Relaxed structures from a DFT study of the reaction O-WCl4* + H2S → O-WCl3(SH)* + HCl (co-reactant's ligand exchange; following O-H* + WCl5 → O-WCl4* + HCl; the grafted W is bonded to one O and one OH of the surface) on α-cristobalite SiO2(101) with 4.9 single silanols per nm²

They can include metastable forms and reference structures, such as a clean host or a free molecule. Learned potentials proposed many of the starting structures, and made any amorphous part.

A slab (Cl4H17O64SSi32W, net moment 1 μB), relaxed in r2SCAN+rVV10 with the first 40 atoms held:
119
Lattice="12.8567 0 0 -2.0524 12.6918 0 0 0 25" pbc="T T F"
H 7.08 2.814 6
H 3.353 5.987 6
H -0.375 9.16 6
H 8.755 12.333 6
H 1.73 0.184 6.474
H 10.859 3.357 6.474
H 7.132 6.53 6.474
H 3.405 9.703 6.474
O 5.86 1.102 7.332
O 2.133 4.275 7.332
O 11.262 7.448 7.332
O 7.535 10.621 7.332
Si 6.589 2.542 7.355
Si 2.862 5.715 7.355
Si -0.866 8.888 7.355
Si 8.264 12.061 7.355
Si 2.254 0.295 7.843
O 9.267 0.518 7.774
Si 11.383 3.467 7.843
O 5.539 3.691 7.774
Si 7.656 6.64 7.843
O 1.812 6.864 7.774
Si 3.929 9.813 7.843
O 10.941 10.037 7.774
O 0 2.816 7.898
O 9.129 5.989 7.898
O 5.402 9.162 7.898
O 1.675 12.335 7.898
Si 5.232 0.017 8.345
O 2.383 1.84 8.29
Si 1.505 3.19 8.345
O 11.512 5.013 8.29
Si 10.634 6.363 8.345
O 7.785 8.186 8.29
Si 6.907 9.536 8.345
O 4.058 11.358 8.29
O 7.806 2.577 8.414
O 4.078 5.75 8.414
O 0.351 8.923 8.414
O 9.481 12.096 8.414
Si 9.107 1.72 8.849
Si 1.65 8.064 8.849
Si 10.776 11.239 8.85
O 10.408 2.676 8.863
Si 5.379 4.89 8.851
O 6.678 5.85 8.863
O 2.95 9.024 8.867
O -0.77 12.186 8.866
O 5.224 0.625 9.843
O 1.545 3.849 9.812
O 10.675 7.013 9.82
O 6.912 10.182 9.825
O 8.926 1.143 10.345
O 5.207 4.287 10.34
O 1.464 7.477 10.345
O 10.546 10.678 10.345
O 0.193 2.114 11.22
O 9.252 5.332 11.227
Si 4.643 0.429 11.334
Si 0.911 3.565 11.263
Si 10.031 6.75 11.271
O 5.5 8.526 11.274
Si 6.291 9.939 11.293
O 1.83 11.686 11.414
O -0.154 4.728 11.611
O 9.013 7.946 11.629
O 3.616 1.616 11.697
O 5.286 11.14 11.682
Si 9.473 1.355 11.857
Si 5.728 4.506 11.859
Si 1.967 7.627 11.872
Si 11.078 10.843 11.863
O 10.947 0.73 12.037
O -0.304 10.184 11.967
O 7.199 3.886 12.087
O 3.45 7.04 12.089
O 9.601 2.92 12.232
O 5.859 6.08 12.188
O 2.067 9.191 12.301
O -1.604 12.393 12.288
O 5.855 0.492 12.398
Si 12.484 1.094 12.352
O 2.086 3.642 12.366
Si 8.739 4.279 12.354
O 11.205 6.758 12.385
Si 4.995 7.429 12.357
O 7.479 9.947 12.384
Si 1.207 10.547 12.36
O 8.45 0.587 12.839
Si 3.391 2.791 12.801
O 4.689 3.757 12.843
Si -0.359 5.86 12.754
O 0.944 6.823 12.831
Si 8.782 9.076 12.769
O 10.065 10.059 12.844
Si 5.109 12.307 12.789
O -0.209 1.82 13.8
O 8.935 4.95 13.825
O 5.146 8.022 13.861
O 1.27 11.087 13.914
H 9.829 4.898 14.191
O -0.713 5.153 14.175
H 6.043 8.163 14.193
O 8.413 8.381 14.19
O 4.865 11.601 14.231
H 0.613 1.647 14.279
O 2.996 2.201 14.25
H -0.355 4.272 14.33
H 8.827 7.541 14.407
H 3.588 1.633 14.764
H 2.576 8.398 14.89
H 3.804 9.939 14.855
H 4.367 12.121 14.881
Cl -0.402 9.083 15.332
W 0.931 10.937 15.726
S 2.986 9.341 15.759
Cl -0.865 12.347 15.845
Cl 4.545 0.05 16.069
Cl 0.998 10.505 17.969

A slab (Cl4H17O64SSi32W, net moment 1 μB), relaxed in r2SCAN+rVV10 with the first 40 atoms held:
119
Lattice="12.8567 0 0 -2.0524 12.6918 0 0 0 25" pbc="T T F"
H 7.08 2.814 6
H 3.353 5.987 6
H -0.375 9.16 6
H 8.755 12.333 6
H 1.73 0.184 6.474
H 10.859 3.357 6.474
H 7.132 6.53 6.474
H 3.405 9.703 6.474
O 5.86 1.102 7.332
O 2.133 4.275 7.332
O 11.262 7.448 7.332
O 7.535 10.621 7.332
Si 6.589 2.542 7.355
Si 2.862 5.715 7.355
Si -0.866 8.888 7.355
Si 8.264 12.061 7.355
Si 2.254 0.295 7.843
O 9.267 0.518 7.774
Si 11.383 3.467 7.843
O 5.539 3.691 7.774
Si 7.656 6.64 7.843
O 1.812 6.864 7.774
Si 3.929 9.813 7.843
O 10.941 10.037 7.774
O 0 2.816 7.898
O 9.129 5.989 7.898
O 5.402 9.162 7.898
O 1.675 12.335 7.898
Si 5.232 0.017 8.345
O 2.383 1.84 8.29
Si 1.505 3.19 8.345
O 11.512 5.013 8.29
Si 10.634 6.363 8.345
O 7.785 8.186 8.29
Si 6.907 9.536 8.345
O 4.058 11.358 8.29
O 7.806 2.577 8.414
O 4.078 5.75 8.414
O 0.351 8.923 8.414
O 9.481 12.096 8.414
Si 10.775 11.239 8.848
Si 9.107 1.72 8.851
O 10.408 2.676 8.863
Si 5.378 4.89 8.851
O 6.678 5.849 8.862
Si 1.652 8.064 8.854
O 2.95 9.026 8.865
O -0.77 12.184 8.867
O 5.224 0.627 9.842
O 1.539 3.844 9.815
O 10.674 7.012 9.819
O 6.915 10.184 9.823
O 8.929 1.146 10.348
O 5.203 4.28 10.336
O 10.528 10.679 10.341
O 1.481 7.493 10.359
O 0.182 2.111 11.226
O 9.244 5.326 11.217
Si 4.631 0.428 11.328
Si 0.901 3.563 11.265
Si 10.02 6.745 11.265
O 5.484 8.528 11.257
Si 6.279 9.939 11.283
O 1.808 11.689 11.392
O -0.163 4.729 11.611
O 8.996 7.939 11.616
O 3.607 1.618 11.689
O 5.278 11.147 11.661
Si 9.461 1.355 11.866
Si 5.719 4.506 11.856
Si 1.964 7.641 11.897
O -0.324 10.178 11.948
Si 11.057 10.839 11.859
O 10.935 0.732 12.06
O 7.19 3.888 12.09
O 3.449 7.066 12.135
O 9.588 2.919 12.243
O 5.849 6.081 12.171
O 2.048 9.208 12.33
Si 1.179 10.56 12.345
O -1.618 12.386 12.292
O 5.833 0.479 12.402
Si 12.476 1.092 12.363
O 2.073 3.637 12.37
Si 8.73 4.282 12.353
O 11.189 6.756 12.384
Si 5.003 7.439 12.363
O 7.462 9.941 12.381
O 8.43 0.585 12.839
Si 3.383 2.79 12.797
O 4.679 3.759 12.84
Si -0.371 5.862 12.753
O 0.927 6.829 12.83
Si 8.765 9.066 12.758
O 10.044 10.053 12.835
Si 5.094 12.298 12.784
O -0.203 1.811 13.811
O 8.93 4.969 13.817
O 5.231 8.037 13.853
O 1.216 11.14 13.89
H 6.146 8.171 14.137
O 2.993 2.19 14.245
H 9.825 4.918 14.181
O -0.734 5.153 14.171
O 8.396 8.357 14.174
O 4.852 11.566 14.212
H 0.642 1.671 14.262
H -0.363 4.279 14.336
H 8.78 7.493 14.359
H 3.673 9.81 14.642
H 3.594 1.635 14.763
H 4.327 12.053 14.866
Cl -0.576 9.233 15.294
S 2.825 9.215 15.514
W 0.892 10.974 15.7
Cl -0.814 12.457 15.995
Cl 4.567 0.03 16.067
H 3.56 9.597 16.573
Cl 1.091 10.371 17.905

A slab (Cl4H17O64SSi32W, net moment 1 μB), relaxed in r2SCAN+rVV10 with the first 40 atoms held:
119
Lattice="12.8567 0 0 -2.0524 12.6918 0 0 0 25" pbc="T T F"
H 7.08 2.814 6
H 3.353 5.987 6
H -0.375 9.16 6
H 8.755 12.333 6
H 1.73 0.184 6.474
H 10.859 3.357 6.474
H 7.132 6.53 6.474
H 3.405 9.703 6.474
O 5.86 1.102 7.332
O 2.133 4.275 7.332
O 11.262 7.448 7.332
O 7.535 10.621 7.332
Si 6.589 2.542 7.355
Si 2.862 5.715 7.355
Si -0.866 8.888 7.355
Si 8.264 12.061 7.355
Si 2.254 0.295 7.843
O 9.267 0.518 7.774
Si 11.383 3.467 7.843
O 5.539 3.691 7.774
Si 7.656 6.64 7.843
O 1.812 6.864 7.774
Si 3.929 9.813 7.843
O 10.941 10.037 7.774
O 0 2.816 7.898
O 9.129 5.989 7.898
O 5.402 9.162 7.898
O 1.675 12.335 7.898
Si 5.232 0.017 8.345
O 2.383 1.84 8.29
Si 1.505 3.19 8.345
O 11.512 5.013 8.29
Si 10.634 6.363 8.345
O 7.785 8.186 8.29
Si 6.907 9.536 8.345
O 4.058 11.358 8.29
O 7.806 2.577 8.414
O 4.078 5.75 8.414
O 0.351 8.923 8.414
O 9.481 12.096 8.414
Si 9.107 1.72 8.847
Si 1.65 8.063 8.847
Si 10.775 11.241 8.841
O 10.408 2.676 8.861
Si 5.378 4.89 8.851
O 6.678 5.848 8.863
O 2.949 9.024 8.868
O -0.769 12.184 8.868
O 1.562 3.849 9.811
O 10.664 7.01 9.824
O 6.919 10.166 9.831
O 5.251 0.615 9.852
O 8.929 1.132 10.335
O 5.19 4.287 10.335
O 1.46 7.474 10.343
O 10.531 10.671 10.333
O 0.212 2.122 11.222
Si 4.687 0.413 11.35
Si 0.949 3.56 11.268
O 9.283 5.337 11.277
Si 10.046 6.758 11.293
O 5.519 8.529 11.323
Si 6.322 9.935 11.312
O 1.837 11.685 11.396
O -0.106 4.735 11.619
O 3.668 1.605 11.719
O 9.038 7.957 11.67
O 5.321 11.141 11.692
Si 9.499 1.347 11.837
Si 5.753 4.494 11.842
Si -1.75 10.848 11.825
Si 2 7.628 11.856
O -0.286 10.154 11.906
O 10.974 0.706 11.984
O 7.218 3.845 12.005
O 3.473 7.017 12.043
O 9.642 2.912 12.198
O 5.895 6.066 12.178
Si 12.501 1.082 12.332
O 2.096 9.194 12.279
Si 1.217 10.536 12.315
O -1.561 12.391 12.253
O 5.866 0.41 12.449
O 2.126 3.627 12.365
Si 8.742 4.246 12.354
O 11.25 6.774 12.38
Si 5.016 7.399 12.372
O 7.532 9.95 12.383
O 8.485 0.598 12.833
Si 3.435 2.787 12.813
O 4.728 3.757 12.849
Si -0.326 5.863 12.751
O 0.961 6.862 12.843
Si 8.833 9.098 12.806
Si 5.17 12.289 12.837
O 10.147 10.06 12.859
O -0.209 1.783 13.79
O 8.815 4.846 13.854
O 5.271 7.885 13.894
O 1.197 11.063 13.88
H 9.682 4.995 14.247
O -0.65 5.193 14.192
O 3.047 2.214 14.269
H 4.644 8.474 14.329
O 8.715 8.489 14.294
O 5.122 11.683 14.324
H 0.518 1.484 14.352
H -0.31 4.308 14.363
H 0.271 8.217 14.416
H -1.331 9.37 14.423
H 7.89 8.06 14.542
H 4.376 11.179 14.665
H 3.665 1.701 14.803
S -0.449 8.899 15.336
Cl 2.987 9.491 15.617
W 1.108 10.976 15.718
Cl -0.83 12.249 15.786
Cl 4.534 0.07 16.175
Cl 0.839 10.337 17.889

A slab (Cl4H17O64SSi32W, net moment 1 μB), relaxed in r2SCAN+rVV10 with the first 40 atoms held:
119
Lattice="12.8567 0 0 -2.0524 12.6918 0 0 0 25" pbc="T T F"
H 7.08 2.814 6
H 3.353 5.987 6
H -0.375 9.16 6
H 8.755 12.333 6
H 1.73 0.184 6.474
H 10.859 3.357 6.474
H 7.132 6.53 6.474
H 3.405 9.703 6.474
O 5.86 1.102 7.332
O 2.133 4.275 7.332
O 11.262 7.448 7.332
O 7.535 10.621 7.332
Si 6.589 2.542 7.355
Si 2.862 5.715 7.355
Si -0.866 8.888 7.355
Si 8.264 12.061 7.355
Si 2.254 0.294 7.843
O 9.266 0.518 7.774
Si 11.383 3.467 7.843
O 5.539 3.691 7.774
Si 7.656 6.64 7.843
O 1.812 6.864 7.774
Si 3.929 9.813 7.843
O 10.942 10.037 7.774
O 0 2.816 7.898
O 9.129 5.989 7.898
O 5.402 9.162 7.898
O 1.675 12.335 7.898
Si 5.232 0.017 8.345
O 2.383 1.84 8.29
Si 1.505 3.19 8.345
O 11.512 5.013 8.29
Si 10.634 6.363 8.345
O 7.785 8.186 8.29
Si 6.907 9.536 8.345
O 4.058 11.358 8.29
O 7.806 2.577 8.414
O 4.078 5.75 8.414
O 0.351 8.923 8.414
O 9.48 12.096 8.414
Si 10.775 11.24 8.848
Si 9.107 1.719 8.85
O 10.408 2.675 8.863
Si 5.379 4.89 8.851
O 6.677 5.85 8.863
Si 1.652 8.064 8.854
O 2.95 9.026 8.865
O -0.77 12.185 8.867
O 5.226 0.628 9.842
O 1.54 3.842 9.816
O 10.669 7.012 9.821
O 6.915 10.186 9.822
O 8.924 1.138 10.344
O 5.207 4.278 10.336
O 10.531 10.679 10.34
O 1.483 7.495 10.36
O 0.176 2.119 11.232
O 9.246 5.33 11.231
Si 4.633 0.432 11.328
Si 0.903 3.566 11.268
Si 10.022 6.75 11.271
O 5.489 8.529 11.257
Si 6.28 9.941 11.282
O 1.81 11.692 11.392
O -0.155 4.737 11.613
O 9.001 7.946 11.628
O 3.61 1.622 11.689
O 5.276 11.146 11.66
Si 9.463 1.348 11.858
Si 5.725 4.506 11.856
Si 1.97 7.644 11.897
O -0.319 10.18 11.948
Si 11.064 10.844 11.857
O 10.936 0.72 12.044
O 7.194 3.885 12.092
O 3.454 7.068 12.134
O 9.595 2.913 12.227
O 5.855 6.081 12.168
O 2.055 9.212 12.328
Si 1.184 10.563 12.344
O -1.61 12.391 12.287
O 5.836 0.481 12.403
Si 12.473 1.09 12.36
O 2.076 3.637 12.374
Si 8.736 4.274 12.357
O 11.195 6.763 12.386
Si 5.01 7.438 12.362
O 7.463 9.948 12.379
O 8.433 0.583 12.837
Si 3.388 2.792 12.8
O 4.682 3.763 12.84
Si -0.365 5.87 12.755
O 0.934 6.835 12.833
Si 8.768 9.081 12.762
O 10.05 10.063 12.837
Si 5.096 12.299 12.783
O -0.221 1.802 13.813
O 8.939 4.935 13.83
O 5.239 8.035 13.853
O 1.222 11.141 13.89
H 6.155 8.16 14.139
O 3.009 2.192 14.249
H 9.839 4.896 14.183
O -0.73 5.164 14.174
O 8.39 8.395 14.186
O 4.856 11.565 14.211
H 0.592 1.614 14.3
H -0.337 4.303 14.355
H 8.851 7.592 14.445
H 3.681 9.822 14.642
H 3.614 1.64 14.763
H 4.339 12.056 14.869
Cl -0.571 9.231 15.291
S 2.831 9.216 15.507
W 0.899 10.973 15.699
Cl -0.811 12.456 15.996
Cl 4.571 0.026 16.074
H 3.562 9.589 16.572
Cl 1.094 10.363 17.902

A slab (Cl4H15O64Si32W, net moment 1 μB), relaxed in r2SCAN+rVV10 with the first 40 atoms held:
116
Lattice="12.8567 0 0 -2.0524 12.6918 0 0 0 25" pbc="T T F"
H 7.08 2.814 6
H 3.353 5.987 6
H -0.375 9.16 6
H 8.755 12.333 6
H 1.73 0.184 6.474
H 10.859 3.357 6.474
H 7.132 6.53 6.474
H 3.405 9.703 6.474
O 5.86 1.102 7.332
O 2.133 4.275 7.332
O 11.262 7.448 7.332
O 7.535 10.621 7.332
Si 6.589 2.542 7.355
Si 2.862 5.715 7.355
Si -0.866 8.888 7.355
Si 8.264 12.061 7.355
Si 2.254 0.294 7.843
O 9.266 0.518 7.774
Si 11.383 3.467 7.843
O 5.539 3.691 7.774
Si 7.656 6.64 7.843
O 1.812 6.864 7.774
Si 3.929 9.813 7.843
O 10.942 10.037 7.774
O 0 2.816 7.898
O 9.129 5.989 7.898
O 5.402 9.162 7.898
O 1.675 12.335 7.898
Si 5.232 0.017 8.345
O 2.383 1.84 8.29
Si 1.505 3.19 8.345
O 11.512 5.013 8.29
Si 10.634 6.363 8.345
O 7.785 8.186 8.29
Si 6.907 9.536 8.345
O 4.058 11.358 8.29
O 7.806 2.577 8.414
O 4.078 5.75 8.414
O 0.351 8.923 8.414
O 9.48 12.096 8.414
Si 9.104 1.72 8.848
Si 5.381 4.892 8.85
Si 10.773 11.238 8.847
O 10.41 2.671 8.864
O 6.68 5.851 8.861
Si 1.651 8.063 8.852
O 2.948 9.026 8.866
O -0.772 12.184 8.869
O 5.24 0.625 9.845
O 1.544 3.801 9.839
O 10.685 7.016 9.817
O 6.929 10.188 9.82
O 8.884 1.147 10.337
O 5.214 4.303 10.341
O 10.519 10.666 10.336
O 1.473 7.48 10.35
O 9.299 5.287 11.201
O 5.494 8.511 11.22
Si 4.638 0.418 11.327
O 0.144 2.126 11.294
Si 0.927 3.545 11.306
Si 10.039 6.723 11.26
Si 6.285 9.922 11.273
O 1.745 11.711 11.331
O -0.1 4.746 11.645
O 8.99 7.895 11.615
O 3.64 1.626 11.697
O 5.273 11.116 11.656
Si 9.43 1.326 11.849
Si 5.742 4.532 11.857
Si 1.978 7.657 11.879
Si 11.031 10.814 11.858
O 10.895 0.658 11.975
O -0.346 10.157 11.961
O 7.213 3.904 12.071
O 3.455 7.067 12.103
O 9.596 2.883 12.249
O 5.871 6.103 12.199
Si 8.759 4.261 12.342
O 2.065 9.239 12.253
Si 1.168 10.56 12.276
O -1.661 12.359 12.307
O 5.807 0.37 12.431
Si 12.412 1.056 12.354
O 2.088 3.573 12.427
O 11.207 6.755 12.38
Si 5.004 7.454 12.353
O 7.465 9.906 12.376
O 8.403 0.577 12.834
Si 3.447 2.779 12.832
O 4.7 3.795 12.834
Si -0.339 5.89 12.766
O 0.937 6.885 12.842
Si 8.756 9.019 12.757
O 10.042 10.005 12.843
Si 5.103 12.243 12.815
O 12.557 1.763 13.813
O 8.963 4.966 13.799
O 5.19 8.106 13.824
O 1.218 11.156 13.835
H 9.853 4.906 14.171
O -0.703 5.212 14.199
H 6.089 8.172 14.171
O 8.408 8.303 14.174
O 3.373 2.186 14.325
H 8.712 7.396 14.299
O 5.004 11.606 14.29
H -0.235 4.407 14.441
H 4.603 10.742 14.435
H 12.638 1.18 14.575
H 2.63 1.648 14.623
Cl 2.822 9.39 15.622
W 1.184 11.014 15.632
Cl -0.545 12.63 15.795
Cl -0.199 9.567 16.649
Cl 2.463 12.331 16.909

A slab (Cl3H16O64SSi32W, net moment 1 μB), relaxed in r2SCAN+rVV10 with the first 40 atoms held:
117
Lattice="12.8567 0 0 -2.0524 12.6918 0 0 0 25" pbc="T T F"
H 7.08 2.814 6
H 3.353 5.987 6
H -0.375 9.16 6
H 8.755 12.333 6
H 1.73 0.184 6.474
H 10.859 3.357 6.474
H 7.132 6.53 6.474
H 3.405 9.703 6.474
O 5.86 1.102 7.332
O 2.133 4.275 7.332
O 11.262 7.448 7.332
O 7.535 10.621 7.332
Si 6.589 2.542 7.355
Si 2.862 5.715 7.355
Si -0.866 8.888 7.355
Si 8.264 12.061 7.355
Si 2.254 0.295 7.843
O 9.267 0.518 7.774
Si 11.383 3.467 7.843
O 5.539 3.691 7.774
Si 7.656 6.64 7.843
O 1.812 6.864 7.774
Si 3.929 9.813 7.843
O 10.941 10.037 7.774
O 0 2.816 7.898
O 9.129 5.989 7.898
O 5.402 9.162 7.898
O 1.675 12.335 7.898
Si 5.232 0.017 8.345
O 2.383 1.84 8.29
Si 1.505 3.19 8.345
O 11.512 5.013 8.29
Si 10.634 6.363 8.345
O 7.785 8.186 8.29
Si 6.907 9.536 8.345
O 4.058 11.358 8.29
O 7.806 2.577 8.414
O 4.078 5.75 8.414
O 0.351 8.923 8.414
O 9.481 12.096 8.414
Si 1.652 8.063 8.849
Si 9.104 1.717 8.86
O 10.406 2.673 8.864
Si 5.378 4.894 8.856
O 6.681 5.848 8.862
O 2.949 9.026 8.862
Si 10.784 11.238 8.856
O -0.776 12.198 8.861
O 5.209 0.67 9.824
O 1.492 3.85 9.811
O 10.633 7.004 9.825
O 6.961 10.194 9.809
O 1.478 7.457 10.335
O 8.908 1.15 10.365
O 5.188 4.348 10.367
O 10.64 10.657 10.36
Si 0.788 3.66 11.244
O 5.417 8.573 11.183
Si 6.231 9.971 11.219
Si 4.524 0.515 11.274
O -0.009 2.248 11.259
O 9.16 5.376 11.273
Si 9.943 6.796 11.265
O 1.609 11.833 11.295
O 5.217 11.201 11.476
O 3.574 1.769 11.612
O -0.217 4.887 11.551
O 8.931 8.021 11.57
Si 9.34 1.363 11.916
Si 5.63 4.607 11.907
Si 1.913 7.744 11.869
Si 11.041 10.923 11.911
O 2.011 9.339 12.103
O 10.818 0.79 12.199
O 7.085 3.986 12.199
O 5.765 6.181 12.245
O 3.386 7.175 12.19
O -1.718 12.501 12.221
O 9.422 2.931 12.285
O -0.353 10.343 12.291
O 5.705 0.46 12.381
Si 12.369 1.186 12.397
O 1.951 3.719 12.36
Si 8.641 4.336 12.415
O 11.095 6.848 12.401
Si 4.939 7.559 12.364
O 7.358 9.994 12.379
Si 1.213 10.701 12.378
Si -0.428 5.989 12.726
Si 8.692 9.138 12.724
Si 4.953 12.255 12.673
O 8.285 0.537 12.844
Si 3.276 2.884 12.76
O 0.838 6.991 12.811
O 9.95 10.148 12.821
O 4.547 3.879 12.863
O 5.236 8.306 13.785
O 1.696 11.281 13.838
O -0.218 1.839 13.86
O 8.902 5.013 13.873
O 4.567 11.327 13.992
O -0.765 5.256 14.139
H 6.131 8.202 14.142
O 8.336 8.41 14.137
H 5.007 10.461 14.052
H 0.702 1.827 14.168
O 2.839 2.21 14.164
H 9.81 4.964 14.203
H 8.754 7.564 14.332
H -0.293 4.447 14.362
H 3.49 1.722 14.698
Cl 2.302 8.808 15.317
W 2.593 11.112 15.469
Cl 5.027 0.733 15.722
Cl 4.37 10.707 16.858
S 0.891 11.304 16.96
H 0.54 10.005 17.09

A slab (Cl3H16O64SSi32W, net moment 1 μB), relaxed in r2SCAN+rVV10 with the first 40 atoms held:
117
Lattice="12.8567 0 0 -2.0524 12.6918 0 0 0 25" pbc="T T F"
H 7.08 2.814 6
H 3.353 5.987 6
H -0.375 9.16 6
H 8.755 12.333 6
H 1.73 0.184 6.474
H 10.859 3.357 6.474
H 7.132 6.53 6.474
H 3.405 9.703 6.474
O 5.86 1.102 7.332
O 2.133 4.275 7.332
O 11.262 7.448 7.332
O 7.535 10.621 7.332
Si 6.589 2.542 7.355
Si 2.862 5.715 7.355
Si -0.866 8.888 7.355
Si 8.264 12.061 7.355
Si 2.254 0.295 7.843
O 9.267 0.518 7.774
Si 11.383 3.467 7.843
O 5.539 3.691 7.774
Si 7.656 6.64 7.843
O 1.812 6.864 7.774
Si 3.929 9.813 7.843
O 10.941 10.037 7.774
O 0 2.816 7.898
O 9.129 5.989 7.898
O 5.402 9.162 7.898
O 1.675 12.335 7.898
Si 5.232 0.017 8.345
O 2.383 1.84 8.29
Si 1.505 3.19 8.345
O 11.512 5.013 8.29
Si 10.634 6.363 8.345
O 7.785 8.186 8.29
Si 6.907 9.536 8.345
O 4.058 11.358 8.29
O 7.806 2.577 8.414
O 4.078 5.75 8.414
O 0.351 8.923 8.414
O 9.481 12.096 8.414
Si 1.652 8.063 8.848
Si 9.103 1.716 8.863
O 10.406 2.672 8.865
Si 5.378 4.894 8.857
O 6.681 5.847 8.862
O 2.949 9.025 8.862
Si 10.784 11.237 8.856
O -0.777 12.199 8.861
O 5.209 0.682 9.817
O 1.49 3.846 9.814
O 10.632 6.998 9.828
O 6.969 10.201 9.804
O 1.476 7.457 10.333
O 8.904 1.149 10.369
O 5.184 4.359 10.371
O 10.646 10.652 10.36
Si 0.789 3.661 11.25
O 5.439 8.56 11.164
Si 6.243 9.965 11.212
Si 4.519 0.52 11.264
O -0.022 2.257 11.269
O 9.172 5.364 11.285
Si 9.948 6.788 11.271
O 1.602 11.838 11.268
O 5.213 11.181 11.474
O 3.574 1.773 11.614
O -0.204 4.9 11.556
O 8.933 8.011 11.577
Si 9.332 1.349 11.925
Si 5.625 4.608 11.914
Si 1.919 7.755 11.863
Si 11.045 10.924 11.911
O 2.015 9.351 12.089
O 10.813 0.784 12.203
O 7.082 3.987 12.194
O 3.393 7.187 12.177
O -1.721 12.503 12.211
O 9.406 2.915 12.305
O 5.764 6.181 12.266
O -0.346 10.353 12.3
O 5.705 0.449 12.362
Si 12.363 1.185 12.402
O 1.951 3.716 12.366
Si 8.638 4.328 12.424
O 11.102 6.85 12.405
Si 4.946 7.563 12.353
O 7.367 9.994 12.372
Si 1.22 10.716 12.365
Si -0.416 6 12.73
Si 8.697 9.135 12.726
Si 4.942 12.239 12.664
O 8.28 0.507 12.847
Si 3.274 2.88 12.772
O 0.845 7.013 12.816
O 9.958 10.142 12.821
O 4.544 3.879 12.867
O 5.242 8.346 13.761
O 1.724 11.302 13.814
O -0.222 1.824 13.869
O 8.89 5.009 13.881
H 4.947 10.384 13.97
O 4.528 11.267 13.962
H 6.135 8.241 14.126
O 8.328 8.416 14.139
H 0.697 1.81 14.179
O 2.84 2.201 14.17
H 9.787 4.94 14.232
O -0.738 5.278 14.151
H 8.744 7.574 14.35
H -0.239 4.493 14.396
H 3.506 1.722 14.703
S 2.514 8.776 15.36
W 2.686 11.116 15.415
H 1.176 8.669 15.498
Cl 5.127 0.793 15.578
Cl 4.462 10.868 16.855
Cl 0.971 11.26 16.866

A slab (Cl3H16O64SSi32W, net moment 1 μB), relaxed in r2SCAN+rVV10 with the first 40 atoms held:
117
Lattice="12.8567 0 0 -2.0524 12.6918 0 0 0 25" pbc="T T F"
H 7.08 2.814 6
H 3.353 5.987 6
H -0.375 9.16 6
H 8.755 12.333 6
H 1.73 0.184 6.474
H 10.859 3.357 6.474
H 7.132 6.53 6.474
H 3.405 9.703 6.474
O 5.86 1.102 7.332
O 2.133 4.275 7.332
O 11.262 7.448 7.332
O 7.535 10.621 7.332
Si 6.589 2.542 7.355
Si 2.862 5.715 7.355
Si -0.866 8.888 7.355
Si 8.264 12.061 7.355
Si 2.254 0.295 7.843
O 9.267 0.518 7.774
Si 11.383 3.467 7.843
O 5.539 3.691 7.774
Si 7.656 6.64 7.843
O 1.812 6.864 7.774
Si 3.929 9.813 7.843
O 10.941 10.037 7.774
O 0 2.816 7.898
O 9.129 5.989 7.898
O 5.402 9.162 7.898
O 1.675 12.335 7.898
Si 5.232 0.017 8.345
O 2.383 1.84 8.29
Si 1.505 3.19 8.345
O 11.512 5.013 8.29
Si 10.634 6.363 8.345
O 7.785 8.186 8.29
Si 6.907 9.536 8.345
O 4.058 11.358 8.29
O 7.806 2.577 8.414
O 4.078 5.75 8.414
O 0.351 8.923 8.414
O 9.481 12.096 8.414
Si 1.645 8.063 8.841
Si 9.104 1.716 8.862
O 10.407 2.672 8.865
Si 5.376 4.894 8.86
O 6.682 5.845 8.863
O 2.95 9.018 8.868
Si 10.787 11.239 8.855
O -0.774 12.201 8.86
O 5.216 0.674 9.821
O 1.515 3.854 9.807
O 10.626 6.992 9.831
O 6.986 10.174 9.82
O 1.396 7.461 10.317
O 8.908 1.144 10.367
O 5.171 4.367 10.375
O 10.675 10.659 10.361
O 0.036 2.208 11.22
Si 0.826 3.621 11.24
O 5.525 8.474 11.176
Si 6.309 9.889 11.248
Si 4.575 0.461 11.28
O 9.228 5.329 11.312
Si 9.983 6.765 11.294
O 1.718 11.741 11.284
O 5.258 11.088 11.533
O -0.186 4.833 11.568
O 8.967 7.974 11.636
O 3.588 1.667 11.673
Si 1.915 7.663 11.829
Si 9.373 1.327 11.915
Si 5.641 4.572 11.917
Si -1.758 10.917 11.907
O 3.391 7.042 11.988
O 10.862 0.758 12.15
O 7.105 3.944 12.131
O 2.059 9.242 12.162
O -1.651 12.492 12.231
O 9.435 2.884 12.323
O 1.993 3.66 12.35
O 5.759 6.13 12.342
Si 4.906 7.499 12.315
O -0.288 10.327 12.276
O 5.781 0.407 12.354
Si 12.407 1.165 12.372
Si 8.65 4.293 12.427
O 11.168 6.822 12.394
O 7.42 9.91 12.416
Si 1.284 10.631 12.368
Si -0.393 5.929 12.746
Si 5.012 12.194 12.679
O 8.35 0.46 12.847
Si 3.3 2.822 12.787
O 0.895 6.918 12.834
Si 8.787 9.107 12.793
O 10.015 10.156 12.819
O 4.585 3.798 12.868
O 5.012 8.353 13.698
O -0.21 1.854 13.825
O 1.793 11.213 13.834
O 8.8 4.954 13.9
H 4.959 10.362 13.984
O 4.597 11.272 14.018
H 0.694 1.816 14.173
O 2.846 2.193 14.207
O -0.721 5.2 14.157
H -0.367 4.317 14.313
H 9.69 5.053 14.258
H 4.269 8.267 14.339
O 8.712 8.465 14.268
H 8.185 7.674 14.407
H 3.514 1.762 14.766
H 1.439 8.628 14.956
W 2.751 11.27 15.422
Cl 5.302 0.891 15.487
S 2.6 8.851 15.601
Cl 1.002 11.557 16.812
Cl 4.418 10.91 16.95
